DFT results

Compound; Space group; Case; Functional; Remark; Result
Si4GeC3; P-43m, cubic; aluminum replacing silicon (Al_Si), 12.5% Al-doped; DFT-PBE; -; "lattice constant a 4.704 Å; mean distance from the doped site to its 4 nearest neighbours 2.129 Å; change in volume per atom 1.139 %"
ordered Ge0.75Si0.25; C2/m, monoclinic; (100) face, 6.5 Å thick hydrogen-passivated film; DFT-PBEsol; -; theoretical smallest direct gap 1.019 eV
W2MoSi6; Immm; (001) surface, 9.7 Å film; DFT-r2SCAN; -; work function 4.98 eV
GaIn5As2PSb3; Pm, monoclinic; -; PET-MAD-S 1.6 (machine-learned potential); -; volume 30.1 Å³/atom
Zn2CdS3; I-4m2, tetragonal; (100) face, 3.9-Å-thick slab; PBE+U; -; ionization potential 6.08 eV
AgLiI2O6; P3, trigonal; -; WC; doubtful: it includes the strain energy of another functional's geometry; formation energy -0.49 eV/atom
LaYRh6B2; P4/mmm; Ir substituting for Rh (site 3 of 3), 16.7% Ir; DFT-PBE; -; "lattice constant a 4.248 Å; lattice constant c 8.475 Å; mean distance from the doped site to its 2 nearest neighbours 2.124 Å; change in volume per atom 0.281 %"
RbKTiCl6; F-43m; neutral K-on-Rb antisite, 36-atom cell; DFT-PBEsol; -; "mean outward shift of the defect site's first shell of neighbours -0.023 Å; largest shift of a host atom 0.025 Å"